Computed values

## scheelite ScVO4, biaxially strained by +1.5% in the (001) plane
SevenNet-0+D3(BJ) (machine-learned potential) results
energy relative to the unstrained cell: 4.291 meV/atom
mean in-plane stress, positive in tension: 4.171 GPa

## MgHfN2 (R-3m, #166), -1.5% [0001] uniaxial strain
DD-PBE0 results
calculated band gap: 2.1 eV

## Hf2InB2 (Cmmm, #65), fixed Ti2InB2 cell
r2SCAN+SOC results
density of states within about 0.2 eV of the Fermi level: 0.269 states/eV per atom

## Mg3NBi (Pm-3m), at 10 GPa
GAM results
volume: 16 Å³/atom

## wurtzite InBi
GGA-PBEsol results
density of states within about 0.2 eV of the Fermi level: 0.059 states/eV per atom
shear modulus (Hill average): 14.30 GPa
Young's modulus (Hill average): 37.86 GPa
energy relative to the P4/nmm structure: 82.59 meV/atom
Poisson's ratio (Hill average): 0.324
longitudinal speed of sound in a polycrystal: 2.783 km/s

## Na2ThAs2 (P-3m1, #164), fixed Na2ThP2 cell
GGA-PBEsol results
static permittivity: 20

## Pb5Au2O8 (I4/mmm, #139)
HSE12s results
calculated smallest direct gap: 0.729 eV

## TaV2Ru3Co3Pt3 (P-1, #2)
r2SCAN+rVV10 results
volume: 13 Å³/atom

## KTlPb2Br6 (R3, #146)
MACE-MPA-0 (machine-learned potential) results
volume: 40 Å³/atom

## ordered Sc0.5Al0.5N (R3m, #160), under 16 GPa pressure
DFT-LDA results
remark: doubtful
mean electron mass: 1.43 m_e

## Hf3ZrMo6Cr2 (R3m, #160)
r²SCAN results
density of states within about 0.4 eV of the Fermi level: 0.592 states/eV per atom
highest zone-centre vibration of the computed cell: 335.0 cm⁻¹
energy of mixing from Hf2Mo3Cr and Zr2Mo3Cr in the R-3m structure: -0.019 meV/atom

## Hg3STe2 (Cc, #9)
r2SCAN+D3(BJ)-ATM results
calculated band gap: 0.0 eV

## BeAg2GeTe3Se (P1, #1), biaxially strained by +1.5% in the (001) plane
SCAN results
calculated band gap: 0.7 eV

## ScMo2Al4 (I4/mmm, #139)
SevenNet-0 (machine-learned potential) results
bulk modulus: 130 GPa

## KScSe2 (R-3m, #166)
LAK results
energy of formation: -1.8 eV/atom

## LaS2 (Immm)
GGA-PBEsol results
mean electronic relative permittivity: 6.441
long-wavelength refractive index (mean over directions): 2.538